First-principles data

Rh + Bi system (two neutral atoms in free space), lowest-lying state found, measured from the free-atom dissociation limit
functional: scalar-relativistic LDA
remark: not checked against measurements
two-body interaction energy at 0.9 Å separation: 493.2 eV
two-body interaction energy at 1 Å separation: 312.8 eV
two-body interaction energy at 1.1 Å separation: 201.7 eV

Al1 Ir1 (Pm3̄m, no. 221), substrate-free layer, 0.85 nm thick, parallel to the (110) plane, 4 atomic layers thick, [001] transport direction, T = 300 K
functional: r2SCAN
remark: not checked against measurements
G_ball/W (ΔE_F = -0.2 eV): 10.7 G₀/nm
G_ball/W (ΔE_F = -0.1 eV): 9.79 G₀/nm
G_ball/W (ΔE_F = +0.1 eV): 8.55 G₀/nm
G_ball/W (ΔE_F = +0.2 eV): 8.06 G₀/nm

non-crystalline In–Ga–Zn oxide with [In]:[Ga]:[Zn] = 1:3:2, Ga atom (neighbours O at 1.80, 1.87 and 1.90 Å; H at 1.64 Å; nearest metal Ga at 2.98 Å; 1.64 Å from the defect) at an O vacancy holding one H (charge 0; as H on metal; the missing O was bonded to 3 Ga; nearest metals Ga at 1.8 Å, Ga at 1.8 Å, Ga at 2.0 Å, Ga at 3.5 Å and Zn at 3.5 Å)
functional: HSE06 on r2SCAN geometries
remark: not checked against measurements; a learned potential made the glass; it may ionize in a larger cell; this method's Ga and In couplings were 30 to 70% too small in two measured radicals; the isotropic part lacks core polarization; this form is never the stable one in HSE06
⁶⁹Ga Fermi-contact hyperfine constant: 850 MHz
principal value of A(⁶⁹Ga) with the smallest magnitude: 812 MHz
⁶⁹Ga hyperfine principal value (intermediate in magnitude): 814 MHz
principal value of A(⁶⁹Ga) with the largest magnitude: 922 MHz

the gas-phase reaction Cu(acac)(SMe2) → Cu(acac) + Me2S, acac: acetylacetonato
functional: ωB97M(2)//PBE0-D3(BJ)
remark: this method missed its lab check
bond dissociation enthalpy (BDE) at 298 K: 137.3 kJ/mol

ZnO (space group P6_3mc) doped with 8.8×10²⁰ cm⁻³ of Sn replacing 2.08% of the Zn atoms, neutral dopants in a periodic supercell, undoped r2SCAN lattice parameters, without SOC
functional: LAK on r2SCAN geometries
remark: not checked against measurements
change in VBM energy due to doping, with the host atom cores as reference: -0.013 eV
unfolded spectral weight of the valence band maximum: 95 %
percentage contribution of tin to the valence band maximum (VBM): 0.0 %

BuPO3H2 adsorbed on TiN(111), with a full layer of O in the places of the next N, and H on one O in three, undissociated, 0.62 molecules/nm²
functional: r2SCAN+rVV10
remark: not checked against measurements; an idealized termination
adsorption energy, defined as E(adsorbate/surface) − E(surface) − E(free adsorbate): -1.63 eV

hydroxylated α-Al2O3(0001), with 15.3 bridging OH per nm², band of the O-C stretch of CH3 bonded to O (mixed with the bend of OH bonded to two Al and Hf; one mode per cell) at the reacting site after the step O-H* + Hf(MeCp)2Me(OMe) → O-Hf(MeCp)2(OMe)* + CH4, 1.4 nm² cell
functional: PBEsol
remark: such values missed their lab check in r2SCAN+rVV10; the product may have lower forms
harm. freq.: 1119 cm^-1

non-crystalline In–Ga–Zn oxide with [In]:[Ga]:[Zn] = 3:1:1, O atom (bonded to 2 In and 2 Ga; 3.99 Å from the defect) at interstitial H (charge -1; as H on metal; nearest metals In at 2.0 Å, In at 2.0 Å, In at 2.8 Å, In at 2.9 Å and In at 3.0 Å)
functional: r2SCAN
remark: such values missed their lab check; a learned potential made the glass; usually not the lowest form at this charge; includes a lasting rearrangement of the glass
¹⁷O quadrupole coupling constant (C_Q): 2.50 MHz
electric-field-gradient (EFG) asymmetry η: 0.89

monoclinic HfO2 (P21/c), interstitial Au, charge +2, spin 1/2, about Ci symmetry, nucleus: Hf with 7 O at 2.02 to 2.26 Å and 1 Au at 2.61 Å, 2.61 Å from the atom with the most spin, mean of 2 alike
functional: DD-PBE0 on HSE06 geometries
remark: this charge is never the stable one
N↑ − N↓ in the atom's Voronoi cell: -0.008 electrons

single Ru atom adsorbed on Cu(111), without surface reaction
functional: RPBE
remark: the same calculation in r2SCAN+rVV10 missed its lab check
atomic binding energy to the surface, referenced to the atom in vacuum (positive if bound): 2.73 eV

Mo(110), with half a layer of O in threefold hollows (2×1), C atom (bonded to H, 2 C and Ru; one of 5 alike) of intact adsorbed RuCpEt(CO)2, coverage 0.89 per nm²
functional: r2SCAN ΔSCF on r2SCAN+rVV10 geometries
remark: its lab check passed, but had no case like this
C 1s core-level binding energy relative to E_F (calibrated against one experimental peak): 284.53 eV

polar orthorhombic Pca2₁ Hf₀.₅Zr₀.₅O₂ with an O vacancy at the 180° domain wall on (100), unchanged tetragonal pattern, no offset of the polar layers, alternating (001) cation layers, defect of charge 0 at (0.25, 0.25, 0.25) in the nonpolar parent's unit cell, 4-coordinated O site, one defect per 51 Å² of domain wall
functional: LDA on r2SCAN+rVV10 geometries
remark: not checked against measurements
absolute energy difference between the two domains: 0.044 eV

amorphous In-Ga-Zn oxide (In:Ga:Zn = 2:1:1), O atom (bonded to 1 In, 1 Ga and 2 Zn; 3.00 Å from the defect) at an O vacancy (charge 0; the missing O was bonded to 1 In, 1 Ga and 1 Zn; nearest metals Zn at 1.5 Å, Ga at 1.7 Å, In at 2.1 Å, Ga at 2.9 Å and Zn at 3.5 Å)
functional: LAK on r2SCAN geometries
remark: such values missed their lab check; a learned potential made the glass
¹⁷O quadrupole coupling constant (C_Q): 2.36 MHz

gas-phase oxidative addition Ir(C2H4)Cp + HCl → IrH(C2H4)CpCl
functional: ωB97X-D3(BJ)
r_Cl–H (broken bond, product geometry): 2.60 Å
Mayer bond order between the formerly bonded Cl and H atoms in the product: 0.00
product Ir-Cl bond length (bond formed by the reaction): 2.35 Å
Mayer bond index for the Ir-Cl bond formed in the product: 0.80
product Ir-H bond length (bond formed by the reaction): 1.57 Å
Mayer bond index for the Ir-H bond formed in the product: 0.84

aqueous acid attack by H₃O⁺ on cluster-modeled low-k organosilicate (Si(OH)₃-CH₃) with hydrolytic Si-C bond rupture, 3 additional explicit water molecules, 1 M etchant, direct pathway without an adduct, not the lowest path found
functional: ωB97M-V/C-PCM//B3LYP-D4
remark: this method missed its lab check; probably too high, as the hydronium must stay beside the bond
Gibbs free energy of activation ΔG‡ at 25 °C for the greatest climb from the reactants or any previously reached minimum: 193.7 kJ/mol

CH₃CCH₂* → CH₂CCH₂* + H* on the Si-terminated NiSi₂(111) surface
functional: optB88-vdW//rev-vdW-DF2
remark: the same calculation in rev-vdW-DF2 missed its lab check
transition-state energy relative to the adsorbed reactant: 1.02 eV

a-Ta₂O₅ (4.7 OH/nm²), reaction O-H* + HfCp(OMe)3 → O-Hf(OMe)3* + CpH (HfCp(OMe)3 = (cyclopentadienyl)trimethoxohafnium), A = 1.27 nm², P = 10 Pa
functional: transition-state theory on optB88-vdW//r2SCAN+rVV10
remark: r2SCAN+rVV10 missed its lab check on sticking probabilities; includes a rearrangement of the surface; one patch of a glass that a learned potential made; the slab has a lower form; with estimated vibrations
log10 of the first-order rate constant for reaction of the adsorbed species, in s⁻¹, at 250 °C: 7.5

first transition state in the aqueous cleavage of the Si-B bond of Si(OH)3-BH3⁻ (a cluster model of boron-doped silicon) by HF, 3 further explicit waters, etchant at 1 mol/L, direct path with no adduct; at this point: H transfer
functional: ωB97M-V/SMD//B3LYP-D4
Si-B Wiberg bond order (bond to the leaving group): 0.87
IAO partial charge of the central Si: 1.68 e
intrinsic atomic orbital (IAO) charge of the departing boron: -0.68 e

aluminum nitride (P6₃mc, no. 186), hexagonal wurtzite, tensile loading parallel to [0001], cell otherwise free to deform
functional: r2SCAN
true tensile stress at 15% strain: 42.5 GPa
true tensile stress at 15.8% strain: 42.7 GPa
true tensile stress at 17.5% strain: 42.0 GPa
true tensile stress at 20% strain: 36.9 GPa

Ir2 Si2 Y1 (P4/nmm, no. 129), crystal structure from r2SCAN
functional: HSE06
⟨v_F⟩: 6.09 ×10⁵ m/s

amorphous phase of InGaZnO₄ (3 K/ps quench), H atom (of a hydroxyl; nearest O at 0.972 and 2.17 Å; its O has Zn at 2.04 Å (which has 5 O), Ga at 2.06 Å (5 O), Zn at 2.15 Å (6 O)) at interstitial H (charge -1; as a hydroxyl; nearest metals Zn at 2.5 Å, Zn at 2.6 Å, Ga at 2.7 Å, Zn at 2.8 Å and Ga at 3.2 Å)
functional: LAK on r2SCAN geometries
remark: such values missed their lab check, which had only other elements; a learned potential made the glass; metals trap two of the electrons, and in HSE06 such forms are almost never as stable as charge +1; includes a lasting rearrangement of the glass
²H quadrupole coupling constant C_Q: 0.275 MHz
electric-field-gradient (EFG) asymmetry η: 0.05

hexagonal cadmium selenide, zinc on the cadmium site
functional: r2SCAN+rVV10 with HSE06 band edges
only stable charge state: 0.00 e

Si(100)-(2×1), with one Cl on each dimer atom, N atom (in C2H6N; bonded to 2 C, and to Si of the surface; N-C 1.48 to 1.49 Å, N-surface Si 1.82 Å) of reacted Sn(NMe2)4 (split into C4H12Cl2N2Sn (with Cl2 from the slab, with no bond to the surface) and 2 × C2H6N (on Si)), coverage 0.85 per nm²
functional: r2SCAN ΔSCF on r2SCAN+rVV10 geometries
remark: not checked against measurements; other products may be lower
N 1s BE shift vs. N bonded to 2 C and Sn in Sn(NMe2)4(g): 0.73 eV
initial-state contribution to ΔE_B(N 1s), referenced to the N site with one Sn and 2 C neighbors in Sn[N(CH3)2]4(g): 2.43 eV
final-state (screening) part of the N 1s shift (relative to N bonded to 2 C and Sn in gaseous Sn(NMe2)4): -1.70 eV

interstitial N in a stack of amorphous Al₂O₃ between Mo(110) electrodes with 6.2 more O per nm², separation of 1.3 Å from the electrode's top atomic plane facing interface 1, areal concentration 8.9×10¹³ cm⁻²
functional: r2SCAN
remark: one site in one model; the defect moves or rebonds away from this site; not checked against measurements
defect formation energy, E_F set by the metal electrode, μ from the total energy of the N₂ molecule: -2.36 eV